Computed values

When substitutional S on the O site adjacent to substitutional Hf on the Si site (S_O–Hf_Si) in α-quartz silicon(IV) oxide (charge +3, spin 1/2, about C1 symmetry, nucleus: O with 1 Si at 1.66 Å and 1 Hf at 1.89 Å, 2.93 Å from the atom with the most spin) is calculated with DFT-HSE06, the principal ¹⁷O hyperfine value (smallest in size) is -4.71 MHz, the principal ¹⁷O hyperfine value (middle in size) is -4.76 MHz, the principal ¹⁷O hyperfine value (largest in size) is -12.3 MHz and the core-polarization part of the isotropic ¹⁷O hyperfine coupling is 1.73 MHz. We ran DFT-HSE06 on a vacancy on the O sublattice adjacent to substitutional Ba on the Hf site (V_O–Ba_Hf) in m-hafnium(IV) oxide (charge +1, spin 1/2, on the O site with 3 Hf at a mean 2.08 Å, about C1 symmetry, nucleus: Hf with 7 O at 2.02 to 2.32 Å, 4.81 Å from the atom with the most spin) (remark: this charge is never the stable one) and found that its net spin on the atom (in its Voronoi cell) is 0.000 electrons.